Computed values

| compound | symmetry | system | theory | remark | result |
|---|---|---|---|---|---|
| gas-phase dissociative ionization e⁻ + BMe(NEtMe) → B(NEtMe)⁺ + CH3 + 2 e⁻ | - | - | CCSD(T)//ωB97X-D3(BJ) | not checked against measurements | thermochemical threshold energy at 0 K 10.96 eV |
| the reaction BH2N(C(CH3)(NCH(CH3)2))(CH(CH3)2)* → BHN(C(CH3)(NCH(CH3)2))(CH(CH3)2)* + H* on Cu(111) | - | - | RPBE//rev-vdW-DF2 | the reactant is unbound in this method, so this means little | activation barrier from the adsorbed reactant 0.54 eV |
| otherwise clean GaN(10-10) | - | reaction Ga(CH3)2* + H* → GaCH3* + CH4(g) (elimination from an adsorbed fragment; the group's CH3 leaves with the other site's H) at two bonded surface atoms (Ga-H and N-Ga(CH3)2), 1.32 nm² cell | transition-state theory on RPBE//r2SCAN+rVV10 | not checked against measurements | log10 of the rate constant of crossing the barrier in s⁻¹ (700 °C) 2.9; log10 of the rate constant of crossing the barrier in s⁻¹ (900 °C) 4.7; log10 of the rate constant of crossing the barrier in s⁻¹ (1100 °C) 6.0 |
| low-density a-InGaZnO4 (ρ = 4.75 g/cm³) | - | In atom (bonded to 5 O; 3.67 Å from the defect) at interstitial H (charge -1; as a hydroxyl; nearest metals Zn at 2.5 Å, In at 2.9 Å, Ga at 3.3 Å, Ga at 3.4 Å and Zn at 3.6 Å) | HSE06 on r2SCAN geometries | such values missed their lab check, which had only other elements; a learned potential made the glass; it may ionize in a larger cell; metals trap two of the electrons, and in HSE06 such forms are almost never as stable as charge +1 | quadrupole coupling C_Q of ¹¹⁵In 327 MHz |
| gaseous SeO3 | - | name: selenium trioxide | ωB97X-D3(BJ) | - | zero-point energy 0.259 eV |
| TiN | Fm-3m | free-standing (110) nanofilm (thickness 2.99 nm), 20-atomic-layer-thick film | RPBE on rescaled r2SCAN geometries | not checked against measurements | excess energy over the bulk crystal (0 K) 0.095 eV/atom; excess energy per nominal surface area (0 K) 2.36 J/m² |
| cyclo[C(CH2CH3)CH2CH2CHCHCH]* + * → cyclo[C(CH2CH3)CH2CHCHCHCH]* + H* over Mo(110) | - | - | RPBE//rev-vdW-DF2 | not checked against measurements | reaction energy (each species adsorbed separately) -0.50 eV |
| ordered Hf0.5Zr0.5O2 | Pc | Rh(Hf) center, polar orthorhombic phase, Hf and Zr in alternate (001) planes, charge -1, atom: O with 1 Hf at 2.02 Å and 2 Zr at 2.02 to 2.14 Å, 2.9 Å from the defect | r2SCAN | - | Bader charge of O (ground state) -1.27 e; change in the Bader charge of O (from the perfect crystal) 0.07 e |
| splitting of surface-bound RhF into adsorbed rhodium and fluorine atoms on Rh(111) | - | - | RPBE//rev-vdW-DF2 | this method puts whole depositions too far uphill | reaction energy (each species adsorbed separately) 0.81 eV |
| Sc-doped (11-21)[1-100] symmetric tilt grain boundary in hcp Ru | - | substitutional at Ru site, 1.19 solute atoms/nm² | LAK + Landauer transport | the same calculation in r2SCAN missed its lab check on pure metals' clean boundaries; may not be converged | specific resistance added to the clean boundary's 0.105 fΩ m²; specific resistance 0.502 fΩ m²; mean electron reflection probability 44.1 %; Landauer conductance per area 0.8774 ×10¹⁵ S/m² |
| amorphous Ta2O5 surface bearing 4.7 OH groups per nm² | - | MoCl5 adsorbed on a full inhibitor layer of aniline (bound by aniline + OH* → C6H6N* + H2O; 3.9 per nm²), less one molecule per cell,, 1.27 nm² surface unit cell, gas-phase pressure of 10 Pa | transition-state theory on r2SCAN+rVV10 | not checked against measurements; one patch of a glass that a learned potential made; the adsorbed precursor is ionized, so this holds only at about one per cell; the slab has a lower form; with estimated vibrations | log10 of the equilibrium fractional coverage by the intact molecule, ignoring reactions (400 °C) -5.4 |
| the gas-phase dissociative ionization e⁻ + InCpMe → InMe⁺ + Cp + 2 e⁻ | - | - | ωB97M-V//ωB97X-D3(BJ) | not checked against measurements | thermochemical threshold energy at 0 K 8.56 eV |
| unsaturated bond on a Si atom bonded to three N atoms, close to the interface of Si3N4 on the polar faces of Al0.25Ga0.75N | - | 1.0 Å into the amorphous Si3N4 from interface 2, the N face, (000-1), of Al0.25Ga0.75N against Si3N4, total charge +1, reaction: Si-H + H on an anion → bare Si + H2 | HISS | one path at one site in one model; the bonds that change differ from those named; not checked against measurements | energy of the initial state relative to the neutral dangling bond alone, H2 in the gas and a hole at the valence edge of Al0.25Ga0.75N -5.11 eV; energy of the transition state relative to the neutral dangling bond alone, H2 in the gas and a hole at the valence edge of Al0.25Ga0.75N -3.13 eV |
| clean RuAl(110) | - | C atom (bonded to 3 H and C; one of 2 alike) of intact adsorbed tricarbonyl(2,3-dimethylbutadiene)ruthenium, coverage = 1.00/nm2 | r2SCAN ΔSCF on r2SCAN+rVV10 geometries | not checked against measurements; at best metastable, as a reacted form is lower | initial-state part of the C 1s shift (relative to C bonded to 3 H and C in gaseous Ru(dmbd)(CO)3, after adding the adsorbate-free surface's work function) 0.07 eV |
| zinc-blende AlAs | F-43m | P on As's site, neutral | r2SCAN + T-matrix and Boltzmann transport | this method missed its lab check | threshold defect concentration (lowering the lattice thermal conductivity at 300 K by 10%) 1.3e+19 cm⁻³; threshold defect concentration (lowering the lattice thermal conductivity at 300 K by 50%) 2.2e+20 cm⁻³ |
| Pca2₁ HfO2 with 18.8% Al on cation sites, compensated by vacancies on 4.69% of O sites | - | zero stress, one Hf26Al6O61 special quasirandom structure (SQS) | PBEsol | the polar phase is strongly distorted | mean static permittivity (at fixed strain) 26.9; static permittivity along the long axis a (at fixed strain) 19.9; static permittivity along b (at fixed strain) 26.0; static permittivity along the polar axis c (at fixed strain) 34.9 |
| Ge(110):H | - | reaction BCl3(g) + H* → BCl2* + HCl(g) (exchange with a surface group; the two bonds swap partners) at a surface Ge atom, A = 1.36 nm² per surface cell | ωB97M-V//r2SCAN+rVV10 | not checked against measurements | adsorption energy before reaction (negative if bound) -0.33 eV; reaction energy (from the separated reactants to the separated products) 0.69 eV; reaction energy (from the separated reactants to the adsorbed products, before desorption) 0.54 eV; desorption energy of the gaseous product 0.14 eV |
| gaseous ZrCpBr2 | - | name: dibromo(cyclopentadienyl)zirconium | binary-encounter-Bethe (BEB) theory on Hartree-Fock orbitals with an ωB97M-V threshold | not checked against measurements; Hartree-Fock's electronic state may differ from DFT's | electron-impact ionization rate coefficient (Maxwellian electrons, kT = 2 eV) 1.1e-15 m³/s; electron-impact ionization rate coefficient (Maxwellian electrons, kT = 3 eV) 6.9e-15 m³/s; electron-impact ionization rate coefficient (Maxwellian electrons, kT = 5 eV) 3.8e-14 m³/s; electron-impact ionization rate coefficient (Maxwellian electrons, kT = 10 eV) 1.8e-13 m³/s |
| the gas-phase oxidative addition Cu(hfac) + Si2H6 → Cu(SiH3)2(hfac) | - | hfac: hexafluoroacetylacetonate | ωB97X-D3(BJ) | the bond is only partly broken in the product | reaction entropy at 298 K and 1 bar -151.2 J/(mol K); zero-point contribution to the reaction enthalpy 5.2 kJ/mol |
| gas-phase dissociative electron attachment e⁻ + InMe2Ph → InMe2 + Ph⁻ | - | - | r2SCAN-D4//ωB97X-D3(BJ) | not checked against measurements | thermochemical threshold energy at 0 K 2.01 eV |
| baddeleyite-type HfO2 | - | (H(i)–Sc(Hf)) defect complex, total magnetic moment 1 μB for q = +1 and 0 μB for q = 0 | HSE06 + one-dimensional multiphonon theory | the host also self-traps holes; from an extrapolated curve; near or past the s-wave limit, so it only shows fast capture; such values missed their lab check badly, and real capture can be far faster | direct multiphonon capture cross-section at 300 K (hole capture at charge 0) 1.2e-15 cm²; direct multiphonon capture cross-section at 150 K (hole capture at charge 0) 2.3e-16 cm²; direct multiphonon capture cross-section at 450 K (hole capture at charge 0) 2.6e-15 cm²; direct multiphonon capture coefficient at 300 K (hole capture at charge 0) 7.9e-09 cm³/s; activation energy of the capture cross-section near 300 K (hole capture at charge 0) 0.06 eV |
| α-cristobalite SiO2(101) surface with 4.9 single silanol groups per nm² | - | band of the symmetric Ga-C stretch of CH3 bonded to Ga (mixed with the motion of the slab's own bonds; 2 modes per cell) at the reacting site after the step O-H* + GaMe3 → O-GaMe2* + CH4, in-plane cell area of 1.6 nm² | r2SCAN+rVV10 | the product may have lower forms | mean length of the stretching bonds 1.947 Å; Cartesian force constant between the bond's two atoms (along the bond) 12.8 eV/Å² |
| gas-phase reaction BMe2(NiPr2) → BMe2(NHiPr) + propene | - | - | transition-state theory on CCSD(T)//PBE0-D3(BJ) | not checked against measurements | log10 of the high-pressure rate constant in s⁻¹ (200 °C) -23.8; log10 of the high-pressure rate constant in s⁻¹ (300 °C) -17.1; log10 of the high-pressure rate constant in s⁻¹ (400 °C) -12.4 |
| O-site N dopant in amorphous InGaZnO (In/Ga/Zn = 1/3/2) | - | O site originally coordinated by two Ga at 1.82 and 1.88 Å and one Zn at 1.94 Å | HSE06 | a learned potential made the glass; not checked against measurements, and a related check on crystals missed; a single hole may be bound too weakly; one site in one model | transition level below conduction band (+1/0) 1.29 eV; transition level below conduction band (0/-1) 1.05 eV; transition level above valence band (+1/0) 1.48 eV; transition level above valence band (0/-1) 1.72 eV |